According to DFT-HSE06, KCuAsCl6 (C2, no. 5) has a calculated smallest valence-to-conduction band separation at the same k-point of 2.38 eV.